Calculated properties

Calculations on thermal ALD of RhAl on Al/Rh-terminated RhAl(110) from [RhCl(PF3)2]2, then AlH(CH3)2 (doses: 10 Pa for 2 s then 100 Pa for 10 s, with 5 s purges) with a mean-field microkinetic model on r2SCAN+rVV10//rev-vdW-DF2 (worse than guessing on published processes) (remark: this model missed its lab check; growth from the precursor alone may be false; self-limited growth, off the film's composition, with solid C favoured) yield a net Al growth per cycle at 300 °C of 5.1 atoms/nm² and a net Rh growth per cycle at 300 °C of 18 atoms/nm².
Calculations on thermal ABC-type ALD of Al3Sc (A = ScI3, B = Al(CH3)2Cl, C = H2) on Al/Sc-terminated Al3Sc(111) (doses: 10 Pa for 2 s then 100 Pa for 10 s then 100 Pa for 10 s, with 5 s purges) with a mean-field microkinetic model on r2SCAN+rVV10//rev-vdW-DF2 (worse than guessing on published processes) (remark: this model missed its lab check; saturation is unsure, as dense layers rebuild the surface; no growth of Al3Sc, with solid ScCl3 favoured; that may be false, as this functional puts deposition too far uphill) yield a net Al growth per cycle at 100 °C of 0.00 atoms/nm² and a net Sc growth per cycle at 100 °C of 0.00 atoms/nm².
Calculations on thermal ALD of CuAl2 on Al-terminated θ-CuAl2(001) from Cu(dmap)2, then Al(C2H5)3 (doses: 10 Pa for 2 s then 100 Pa for 10 s, with 5 s purges, dmap: 1-dimethylamino-2-propoxide) with a mean-field microkinetic model on optB88-vdW//rev-vdW-DF2 (worse than guessing on published processes) (remark: this model missed its lab check; the precursor already loosens a ligand as it lands; the model has no sink for the precursor's carbon, so any that stays limits growth; saturation is unsure, as dense layers rebuild the surface; no growth of CuAl2, with solid C favoured; that may be false, as this functional puts deposition too far uphill; the co-reactant alone keeps depositing its own metal) yield a net Al growth per cycle at 300 °C of 0.00 atoms/nm², a net Cu growth per cycle at 300 °C of 0.00 atoms/nm², a net Al growth per cycle at 400 °C of 0.00 atoms/nm² and a net Cu growth per cycle at 400 °C of 0.00 atoms/nm².
Calculations on the thermal ALD process for Al3Ta with TaBr5 as the first precursor and Al(C2H5)3 as the second reactant on Al-terminated Al3Ta(110) (doses: 10 Pa for 2 s then 100 Pa for 10 s, with 5 s purges) with a mean-field microkinetic model on rev-vdW-DF2 (worse than guessing on published processes) (remark: this model missed its lab check; saturation is unsure, as dense layers rebuild the surface; no growth of Al3Ta; that may be false, as this functional puts deposition too far uphill) yield a net Al growth per cycle at 100 °C of 0.00 atoms/nm² and a net Ta growth per cycle at 100 °C of 0.037 atoms/nm².
With a mean-field microkinetic model on RPBE//rev-vdW-DF2 (worse than guessing on published processes), we obtain for the TiI4/Al(CH3)3 thermal ALD process for TiAl on Al-terminated γ-TiAl(110) (doses: 10 Pa for 2 s then 100 Pa for 10 s, with 5 s purges) (remark: this model missed its lab check; saturation is unsure, as dense layers rebuild the surface; no growth of TiAl; that may be false, as this functional puts deposition too far uphill; not yet steady) a net Al growth per cycle at 100 °C of -0.0063 atoms/nm² and a net Ti growth per cycle at 100 °C of 0.024 atoms/nm².
With a mean-field microkinetic model on r2SCAN+rVV10//rev-vdW-DF2 (worse than guessing on published processes), we obtain for thermal ALD of RuAl on Al-terminated RuAl(100) using RuCl4, Al(CH3)2Cl and H2 in sequence (doses: 10 Pa for 2 s then 100 Pa for 10 s then 100 Pa for 10 s, with 5 s purges) (remark: this model missed its lab check; growth from the precursor alone may be false; the precursor may be bound too weakly, as this method favours another spin; saturation is unsure, as dense layers rebuild the surface; growth, off the film's composition; the amount may depend on the film's assumed reach; the co-reactant alone keeps depositing its own metal) a net Al growth per cycle at 300 °C of 6.6 atoms/nm² and a net Ru growth per cycle at 300 °C of 3.8 atoms/nm².
With a mean-field microkinetic model on RPBE//rev-vdW-DF2 (worse than guessing on published processes), we obtain for thermal ALD of IrAl on Al/Ir-terminated IrAl(110) from Ir(C2H4)2Cp, then AlH(CH3)2 (doses: 10 Pa for 2 s then 100 Pa for 10 s, with 5 s purges) (remark: this model missed its lab check; the model has no sink for the precursor's carbon, so any that stays limits growth; no growth of IrAl, with solid C favoured; that may be false, as this functional puts deposition too far uphill) a net Al growth per cycle at 100 °C of 0.00 atoms/nm², a net Ir growth per cycle at 100 °C of 0.00 atoms/nm², a net Al growth per cycle at 200 °C of 0.00 atoms/nm², a net Ir growth per cycle at 200 °C of 0.00 atoms/nm², a net Al growth per cycle at 300 °C of 0.00 atoms/nm² and a net Ir growth per cycle at 300 °C of 0.00 atoms/nm².
Calculations on thermal ALD of CoAl on Al/Co-terminated CoAl(110) from CoCp2, then AlH(CH3)2 (doses: 10 Pa for 2 s then 100 Pa for 10 s, with 5 s purges) with a mean-field microkinetic model on rev-vdW-DF2 (worse than guessing on published processes) (remark: this model missed its lab check; the model has no sink for the precursor's carbon, so any that stays limits growth; no growth of CoAl, with solid C favoured; that may be false, as this functional puts deposition too far uphill; not yet steady) yield a net Al growth per cycle at 300 °C of 0.0070 atoms/nm², a net Co growth per cycle at 300 °C of 0.00 atoms/nm², a net Al growth per cycle at 400 °C of 0.035 atoms/nm² and a net Co growth per cycle at 400 °C of 0.00 atoms/nm².
Calculations on thermal ALD of NiAl on Al/Ni-terminated NiAl(110) from Ni(EtCp)2, then Al(C2H5)3 (doses: 10 Pa for 2 s then 100 Pa for 10 s, with 5 s purges) with a mean-field microkinetic model on r2SCAN+rVV10//rev-vdW-DF2 (worse than guessing on published processes) (remark: this model missed its lab check; growth from the precursor alone may be false; the model has no sink for the precursor's carbon, so any that stays limits growth; no growth of NiAl, with solid C favoured; that may be false, as this functional puts deposition too far uphill; not yet steady) yield a net Al growth per cycle at 300 °C of 0.011 atoms/nm², a net Ni growth per cycle at 300 °C of 0.00 atoms/nm², a net Al growth per cycle at 400 °C of 0.15 atoms/nm² and a net Ni growth per cycle at 400 °C of 0.00 atoms/nm².
With a mean-field microkinetic model on r2SCAN+rVV10//rev-vdW-DF2 (worse than guessing on published processes), we obtain for the thermal ALD process for Al3Ti with TiBr4 as the first precursor and AlH(CH3)2 as the second reactant on Al-terminated Al3Ti(110) (doses: 10 Pa for 2 s then 100 Pa for 10 s, with 5 s purges) (remark: this model missed its lab check; saturation is unsure, as dense layers rebuild the surface; no growth of Al3Ti, with solid C favoured; that may be false, as this functional puts deposition too far uphill; the co-reactant alone keeps depositing its own metal; not yet steady) a net Al growth per cycle at 100 °C of 0.020 atoms/nm² and a net Ti growth per cycle at 100 °C of 0.00 atoms/nm².